Calculated properties

CrAuF6 (space group R-3) was studied in r2SCAN, where its cell length a equals 4.983 Å and its lattice constant c equals 13.96 Å.

Rh(Ti) in anatase TiO2 (space group I4_1/amd) (substituted fraction x = 1/10) was studied in r2SCAN, where its cell length a equals 3.801 Å, its lattice constant c equals 9.506 Å, its mean distance between the dopant and its 6 nearest neighbours equals 1.974 Å and its change in cell volume per atom equals 0.413 %.

Ru substituting for Si in hexagonal WSi2 (space group P6222) (2.78% Ru) was studied in r2SCAN, where its cell length a equals 4.621 Å, its lattice constant c equals 6.541 Å, its mean distance between the dopant and its 10 nearest neighbours equals 2.612 Å and its change in cell volume per atom equals 0.741 %.

Mo(Ta) in GdTaO4 (space group P2/c) (Mo doping level: 12.5%) was studied in PBEsol, where its cell length a equals 5.146 Å, its b-axis lattice constant equals 5.473 Å, its lattice constant c equals 5.326 Å, its mean distance between the dopant and its 6 nearest neighbours equals 2.006 Å and its change in cell volume per atom equals -0.168 %.